An O atom (neighbours Zn at 1.94 Å (which has 3 O), Ga at 1.97 Å (5 O), Zn at 2.10 Å (5 O), In at 2.20 Å (6 O); 3.04 Å from the defect) at an O vacancy with one H 3.5 Å away (charge 0; as H on metal; the missing O was bonded to 1 In, 1 Ga and 2 Zn; the metals nearest to the vacant site are Zn at 1.6 Å, Ga at 2.1 Å, Zn at 2.2 Å, Zn at 2.2 Å and Zn at 3.6 Å) in amorphous InGaZnO₄ (a-InGaZnO₄) was studied in LAK on r2SCAN geometries (remark: not checked against measurements; a learned potential made the glass; this form is never the stable one in HSE06), where its ¹⁷O isotropic hyperfine coupling constant equals -15.5 MHz, its smallest-magnitude principal component of the oxygen-17 hyperfine interaction equals -8.7 MHz, its ¹⁷O hyperfine coupling Ayy (intermediate-magnitude principal value) equals -8.9 MHz and its largest-magnitude principal component of the oxygen-17 hyperfine interaction equals -28.9 MHz.